Computed values

compound; system; method; remark; result
α-beryllia; V_{O}-V_{Be} complex, defect charge of 0; r²SCAN; such values missed their lab check, which had only other elements; "initial-state chemical shift of the Be 1s binding energy with respect to the defect-free host, averaged over 2 atoms located 2.4 Å from the center of the defect 0.65 eV; Be 1s XPS binding energy shift from the pristine host (initial-state approximation, one atom 2.5 Å away from the defect center) 0.56 eV; Be 1s XPS binding energy shift from the pristine host (initial-state approximation, one atom 2.6 Å away from the defect center) -0.32 eV; initial-state chemical shift of the Be 1s binding energy with respect to the defect-free host, averaged over 4 atoms located 2.8 Å from the center of the defect -0.57 eV; initial-state chemical shift of the Be 1s binding energy with respect to the defect-free host, averaged over 2 atoms located 3.1 Å from the center of the defect -0.64 eV; initial-state chemical shift of the Be 1s binding energy with respect to the defect-free host, averaged over 2 atoms located 3.3 Å from the center of the defect -0.71 eV"
the first intermediate in the aqueous cleavage of the Ge-O bond of Ge(OH)2F-OGe(OH)3 (a cluster model of GeO2) by HF2⁻; "3 further explicit waters, etchant at 1 mol/L, associative path; at this point: adduct"; B3LYP-D4/C-PCM; -; Ge(central)–O(leaving) bond length 1.808 Å
low-density amorphous InGaZnO4 (5.24 g/cm³); "O atom (bonded to 2 In and 1 Ga; 2.09 Å from the defect) at interstitial H (charge -1; as a hydroxyl; nearest metals Zn at 2.7 Å, In at 2.7 Å, Ga at 3.0 Å, Ga at 3.1 Å and In at 3.2 Å)"; r²SCAN; "such values missed their lab check; a learned potential made the glass; metals trap two of the electrons, and in HSE06 such forms are almost never as stable as charge +1; includes a lasting rearrangement of the glass"; "¹⁷O C_Q 4.53 MHz; electric field gradient asymmetry parameter 0.57"
Si2H6* decomposition to SiH3SiH2* and H* on the (111) face of iridium carrying 3.1 acetylacetonate groups per square nanometer; 1.61 nm² cell, acac: acetylacetonate; harmonic transition-state theory on rev-vdW-DF2; "this method missed its lab check on clean surfaces' barriers; the layer has a lower arrangement that the search missed; the barrier may be too high, as the path starts above the reactants' lowest state; the layer rearranges into a higher form than its reference, and a lower one may exist; the search may have missed a lower arrangement of the layer; the saddle is mainly another motion than the bond's breaking"; decadic logarithm of the reactive sticking coefficient at 300 °C in the absence of blocking by the layer -6.2